First-principles data

wurtzite Al0.67Sc0.33N with Y on 8.33% of the cation sites, (0001) film at +2% biaxial strain, one quasi-random Al28Sc16Y4N48 cell by r2SCAN+rVV10 => average Born dynamical charge of N transverse to the c axis -2.82 e, Z*33(N), mean, with axis 3 along c -3.04 e
hydroxylated w-ZnO(0001) with a bridging OH coverage of 5.6 nm⁻², surface O atom (bonded to 4 Zn; 2.1 Å below the surface's top heavy atom; one of 6 alike) by r2SCAN on r2SCAN+rVV10 geometries (remark: the slab has an unscreened polarization field) => Bader atomic charge q(O) in the electronic ground state -1.27 e, Q_Bader of O (final state, incl. core-hole charge) -0.80 e
isolated Ag adatom on the clean, Ti-terminated TiN(111) surface by transition-state theory on r2SCAN+rVV10 with rev-vdW-DF2's prefactor (remark: this method missed its lab check on barriers; the program warned about an electronic state; the slab's magnetism may be an artefact; only a scale, as the barrier is under 3 kT) => single-path hopping rate in the most favourable direction at 25 °C 5.8e+10 s⁻¹, single-path hopping rate in the most favourable direction at 100 °C 1e+11 s⁻¹, single-path hopping rate in the most favourable direction at 250 °C 2e+11 s⁻¹, single-path hopping rate in the most favourable direction at 400 °C 2.9e+11 s⁻¹
a-InGaZnO (In:Ga:Zn = 2:1:3), Zn atom (neighbours O at 1.93, 1.95, 1.98 and 2.36 Å; H at 1.78 Å; nearest metal Zn at 2.69 Å; 1.78 Å from the defect) at interstitial H (charge 0; as H on metal; nearest metals Zn at 1.7 Å, Zn at 1.8 Å, Zn at 2.1 Å, Zn at 3.5 Å and Ga at 3.5 Å) by LAK on r2SCAN geometries (remark: a learned potential made the glass; the structure isn't a minimum in HSE06; the isotropic part lacks core polarization; this form is never the stable one in HSE06) => zinc-67 isotropic hyperfine constant -34.0 MHz, zinc-67 principal hyperfine parameter A of smallest magnitude -24.2 MHz, ⁶⁷Zn hyperfine coupling Ayy (intermediate-magnitude principal value) -33.8 MHz, ⁶⁷Zn HFC tensor principal value of greatest magnitude -44.0 MHz
the reaction cyclo[C(CH2CH3)(SiCl2)CHCHCHCH]* → cyclo[C(CH2CH3)(SiCl)CHCHCHCH]* + Cl* on Ru/Si-terminated CsCl-type RuSi(110) by optB88-vdW//rev-vdW-DF2 (remark: the same calculation in rev-vdW-DF2 missed its lab check) => activation energy (Ea) relative to the adsorbed reactant state 0.62 eV
loss of a C atom from CCCHCHCC* to the Mo(110) surface, leaving CCHCHCC* + C* by rev-vdW-DF2 (remark: not checked against measurements) => ΔEr (each adsorbed species calculated separately) -0.12 eV
orthorhombic HfO2 (hafnium oxide) (No. 29), complex formed by a H interstitial defect and Si on the Hf site, charge -1, C1 symmetry, local vibrational mode: the 2nd highest of 6, a bend or wag of H across its bond to Si by PBEsol at r2SCAN's lattice => harmonic wavenumber ν̃ 888 cm⁻¹
protonolysis reaction IrCl3(g) + HI(g) → IrCl2I(g) + HCl(g) by collision theory for hard spheres 5 Å across (remark: not checked against measurements; no saddle was found, and the real rate may be far lower) => log10 k∞ at 100 °C (upper limit, k∞ in cm³ molecule⁻¹ s⁻¹) -9.6, log10 k∞ at 200 °C (upper limit, k∞ in cm³ molecule⁻¹ s⁻¹) -9.6, log10 k∞ at 300 °C (upper limit, k∞ in cm³ molecule⁻¹ s⁻¹) -9.5, log10 k∞ at 400 °C (upper limit, k∞ in cm³ molecule⁻¹ s⁻¹) -9.5